| crystal | symmetry | theory | net spin moment [Bohr magnetons per atom] |
|---|---|---|---|
| ordered GeTe0.5Se1.5 | No. 35 | r2SCAN+rVV10 | 0.00 |
| Al4Si3O12 | Cmcm | r2SCANh | 0.00 |
| AlCrTa2O8 | No. 44 | DFT-HSE06 | 0.00 |
| ZnHf(BO3)2 | R-3 | DFT-HSE06 | 0.00 |